{"compound": "otherwise hydrogen-covered silicon (110) surface", "system": "reaction SiH3* + H* → SiH2* + H2(g) (elimination from an adsorbed fragment; the group's H leaves with the other site's H) at two bonded surface atoms (Si-SiH3 and Si-H), cell cross-section 1.25 nm² parallel to the surface", "method": "r2SCAN+rVV10", "remark": "not checked against measurements; the path's product lies well above the lowest", "reverse barrier (from the adsorbed products) [eV]": 0.20}
{"compound": "single-silanol-terminated (101) surface of α-cristobalite SiO₂ with a hydroxyl density of 4.9 nm⁻²", "system": "etch step (*O)3Sn(OH) + HF(g) + H2O(g) → (*O)3SnF + H2O(g) + H2O(g) (HF replacing OH, with H2O as the proton's relay; Sn in place of the reacting Si atom), computational cell spanning 1.63 nm² in the surface plane", "method": "RPBE//r2SCAN+rVV10", "remark": "r2SCAN+rVV10 missed its lab check on barriers; a barrierless path may exist; a higher saddle may lie on the way; the saddle covers only a later part of the step; the saddle covers only part of the step", "reverse barrier (from the adsorbed products) [eV]": 0.26}
{"compound": "Si dangling bond back-bonded to two Si and one O near the interface of the HfO₂/SiO₂/Si(001) stack", "system": "0.5 Å into the Si from interface 4, the lower (001) face of Si against SiO2, total charge 0, reaction: Si-H + NH3 → Si-NH2 + H2", "method": "DFT-HSE06", "remark": "one path at one site in one model; the products have a lower arrangement; not checked against measurements", "reverse barrier [eV]": 1.02}
{"compound": "missing O atom near the interface of amorphous HfO₂ with amorphous In₂O₃", "system": "2.4 Å into the amorphous In2O3 from interface 1, total charge +2, reaction: H in the O vacancy + H on a nearby anion → the vacancy + H2", "method": "DFT-r2SCAN", "remark": "one path at one site in one model; may include a change elsewhere in the stack; not checked against measurements", "reverse barrier [eV]": 0.19}
{"compound": "an O vacancy near the interface of amorphous HfO2 on amorphous InGaZnO4", "system": "6.7 Å into the amorphous InGaZnO4 from interface 2, total charge 0, reaction: the O vacancy + H2 → 2 H on its cations", "method": "DFT-r2SCAN", "remark": "one path at one site in one model; may include a change elsewhere in the stack; the products have a lower arrangement; not checked against measurements", "reverse barrier [eV]": 1.13}
{"compound": "hydroxylated (1̄11) surface of monoclinic HfO₂, with 2.3 terminal OH, 2.3 bridging OH and 2.3 H₂O per nm²", "system": "etch step *Hf + *OH + HF(g) + NH3(g) → *Hf-F + H2O(g) + NH3(g) (HF turning OH into H2O, with NH3 as the proton's relay), simulation cell with a 1.31 nm² cross-section parallel to the surface", "method": "RPBE//r2SCAN+rVV10", "remark": "not checked against measurements; a higher saddle may lie on the way; the product is barely a minimum; the saddle covers only a later part of the step; the saddle covers only part of the step", "reverse barrier (from the adsorbed products) [eV]": 0.04}
{"compound": "otherwise hydrogen-terminated Ge(001) 2x1 surface", "system": "reaction Ge2H6(g) → GeH3* + GeH3* (dissociative adsorption; GeH3 goes to the Sn atom and GeH3 to the Ge atom) at the two atoms of one dimer (bare Ge and bare Sn), cell cross-section 2.56 nm² parallel to the surface", "method": "HSE06-D3(BJ)//r2SCAN+rVV10", "remark": "r2SCAN+rVV10 missed its lab check on barriers; a lower path may exist; other bonds change too; the product isn't quite the equation's", "reverse barrier [eV]": 1.14}
{"compound": "silicon dangling bond back-bonded to three carbon atoms near the interface of SiO₂ with the (112̄0) face of 4H-SiC", "system": "0.8 Å into the 4H-SiC from interface 2, total charge +1, reaction: Si-H → bare Si + H in a nearby bond", "method": "HISS", "remark": "one path at one site in one model; the same calculation in HSE06 missed its lab check", "reverse barrier [eV]": 0.36}
{"compound": "YF3(010)", "system": "ligand transfer F* + SiCl2(CH3)2 → Cl* + SiFCl(CH3)2, which hands Cl to a top Y atom (originally bonded to 8 F), 1.66 nm² cell", "method": "rev-vdW-DF2//r2SCAN+rVV10", "remark": "r2SCAN+rVV10 missed its lab check on barriers; a higher saddle may lie on the way; the saddle covers only a later part of the step; the saddle covers only part of the step", "reverse barrier (from the adsorbed products) [eV]": 0.98}
{"compound": "SiO₂ on Si₀.₇₅Ge₀.₂₅(001) with the in-plane lattice parameter of the Si₀.₇₅Ge₀.₂₅ fixed to that of Si", "system": "Si dangling bond (backed by two Si and one Ge, a centre of the Pb family) near the interface, 0.9 Å into the Si0.75Ge0.25 from interface 1, total charge 0, reaction: Si-H → bare Si + H in a nearby bond", "method": "DFT-r2SCAN", "remark": "one path at one site in one model; more than one step, with one saddle converged; the products have a lower arrangement; the same calculation in HSE06 missed its lab check", "reverse barrier [eV]": 0.55}
{"compound": "non-crystalline Si₃N₄ with areal densities of 4.3 fluorine atoms/nm² and 4.3 NH groups/nm²", "system": "etch step (*N)3SiF + HCl(g) → (*N)2SiClF + *NH (HCl breaking the Si-N back bond), fourfold-coordinated Si, initially 1.58 Å from F and 1.73/1.77/1.80 Å from its N neighbors, 1.77 Å bond dissociates, 1.16 nm² simulation cell", "method": "HSE06-D3(BJ)//r2SCAN+rVV10", "remark": "r2SCAN+rVV10 missed its lab check on barriers; a higher saddle may lie on the way; its edge-sharing tetrahedra may be unusually reactive; one patch of a glass that a learned potential made; one site of one small amorphous model; the saddle covers only a later part of the step; the saddle covers only part of the step; the surface is metastable, as it has a lower form", "reverse barrier [eV]": 0.49}
{"compound": "a Ge dangling bond (backed by three Ge) near the interface of GeO2 on Ge(001)", "system": "0.9 Å into the Ge from interface 1, total charge +1, reaction: Ge-H + H in a bond of the channel → bare Ge + H2", "method": "HISS", "remark": "one path at one site in one model; an end point may not be fully relaxed; more than one step, with one saddle converged; the path dips below its end; not checked against measurements", "reverse barrier [eV]": 0.89}
{"compound": "Si0.5Ge0.5(100)-(2×1), with one H on each dimer atom", "system": "etch step (*Ge)(*GeH)(*Si)SiF + HF(g) + H2O(g) → (*GeH)(*Si)SiF2 + *GeH + H2O(g) (HF breaking the Si-Ge back bond, with H2O as the proton's relay), at the Si that starts bonded to F at 1.61, Si at 2.36, Ge at 2.39 and Ge at 2.46 Å, whose 2.39 Å bond breaks, 1.22 nm² cell", "method": "rev-vdW-DF2//r2SCAN+rVV10", "remark": "r2SCAN+rVV10 missed its lab check on barriers; a higher saddle may lie on the way; one random arrangement of the alloy; the saddle covers only a later part of the step; the saddle covers only part of the step", "reverse barrier (from the adsorbed products) [eV]": 1.07}
{"compound": "near-interface O vacancy in a-Al₂O₃/β-Ga₂O₃(2̄01)", "system": "1.1 Å into the β-Ga2O3 from interface 1, total charge +1, reaction: H in the O vacancy → the vacancy + H on a nearby anion", "method": "DFT-r2SCAN", "remark": "one path at one site in one model; the products have a lower arrangement; not checked against measurements", "reverse barrier [eV]": 0.32, "reaction energy (final less initial state) [eV]": 1.21}
{"compound": "V_O near the a-Al₂O₃/bixbyite-In₂O₃(001) interface", "system": "2.4 Å into the bixbyite In2O3 from interface 1, total charge +1, reaction: H in the O vacancy → the vacancy + H on a nearby anion", "method": "DFT-r2SCAN", "remark": "one path at one site in one model; the products have a lower arrangement; not checked against measurements", "reverse barrier [eV]": 0.70, "reaction energy (final less initial state) [eV]": 0.98}
{"compound": "V_O defect in the interface region of a-SiO₂ on a-InGaZnO₄, interface model 2", "system": "2.1 Å into the amorphous InGaZnO4 from interface 2, total charge 0, reaction: the O vacancy + H2 → 2 H on its cations", "method": "HISS", "remark": "one path at one site in one model; the H2 is bound to the site; not checked against measurements", "reverse barrier [eV]": 1.59}
{"compound": "missing O atom near the interface of amorphous HfO₂ with amorphous InGaZn₄O₇", "system": "1.8 Å into the amorphous HfO2 from interface 1, total charge +2, reaction: H in the O vacancy + H on a nearby anion → the vacancy + H2", "method": "DFT-r2SCAN", "remark": "one path at one site in one model; may include a change elsewhere in the stack; not checked against measurements", "reverse barrier [eV]": 0.82}
{"compound": "bare bixbyite In2O3(111)", "system": "reaction Hf(NMe2)4 → Hf(NMe2)3* + NMe2* (dissociative adsorption), cell cross-section 1.78 nm² parallel to the surface", "method": "HSE06-D3(BJ)//r2SCAN+rVV10", "remark": "r2SCAN+rVV10 missed its lab check on barriers; a higher saddle may lie on the way; charge probably enters the slab's conduction band, so it's sensitive to the k-mesh and method; the saddle covers only a later part of the step", "reverse barrier [eV]": 1.06}
{"compound": "Si dangling bond with three Si back-bonds in the near-interface region of Si(001) covered by Al₂O₃", "system": "0.9 Å into the Si from interface 1, the upper (001) face of Si against Al2O3, total charge 0, reaction: Si• + HF → Si-F + H", "method": "RPBE", "remark": "one path at one site in one model; the released atom ends up bonded, not free; more than one step, with one saddle converged; not checked against measurements", "reverse barrier [eV]": 0.35}
{"compound": "Nb(110) with 0.8×10¹⁴ F/cm² on its terrace", "system": "etch step *NbOF2 + *F → NbOF3(g) (the Nb is an adatom, and takes F from the terrace), simulation cell with a 1.23 nm² cross-section parallel to the surface", "method": "RPBE//r2SCAN+rVV10", "remark": "not checked against measurements; the saddle may be that of another motion", "reverse barrier (from the adsorbed products) [eV]": -0.10}
{"compound": "F-terminated m-ZrO₂(1̄11) (18.0 F nm⁻²)", "system": "etch step *ZrF5 + *O + HF(g) + H2O(g) → *ZrF5-F + *O-H + H2O(g) (HF splitting its H-F bond over ZrF5 and O, with H2O as the proton's relay), simulation cell with a 1.33 nm² cross-section parallel to the surface", "method": "rev-vdW-DF2//r2SCAN+rVV10", "remark": "not checked against measurements; a barrierless path may exist; a higher saddle may lie on the way; other bonds change too; the product is barely a minimum; the product isn't quite the equation's; the saddle covers only a later part of the step; the saddle covers only part of the step; the saddle may be that of another motion; the surface is metastable, as it has a lower form", "reverse barrier (from the adsorbed products) [eV]": -0.03}
{"compound": "a Si dangling bond (backed by one Ge, one O and one Si) near the interface of HfO2/SiO2 on Si0.75Ge0.25(001) strained to Si", "system": "0.6 Å into the Si0.75Ge0.25 from interface 1, the upper (001) face of Si0.75Ge0.25 against SiO2, total charge 0, reaction: Si• + NH3 → Si-NH2 + H", "method": "HISS", "remark": "one path at one site in one model; the bonds that change differ from those named; the released atom ends up bonded, not free; the products have a lower arrangement; not checked against measurements", "reverse barrier [eV]": 0.36}
{"compound": "dangling bond on a silicon atom with two nitrogen and one oxygen nearest neighbors, in the vicinity of the Si₄O₅N₂/Si(001) interface", "system": "4.1 Å into the amorphous Si4O5N2 from interface 1, total charge 0, reaction: Si• + NH3 → Si-NH2 + H", "method": "DFT-HSE06", "remark": "one path at one site in one model; the bonds that change differ from those named; not checked against measurements", "reverse barrier [eV]": 0.18}
{"compound": "•Ga≡N3 defect near the interface of Si₃N₄ on polar-face Al₀.₂₅Ga₀.₇₅N", "system": "0.6 Å into the Al0.25Ga0.75N from interface 1, the metal face, (0001), of Al0.25Ga0.75N against Si3N4, total charge 0, reaction: Ga-H + HF → Ga-F + H2", "method": "DFT-HSE06", "remark": "one path at one site in one model; the bonds that change differ from those named; a doubtful saddle; no saddle lies above both ends; not checked against measurements", "reverse barrier [eV]": 2.45}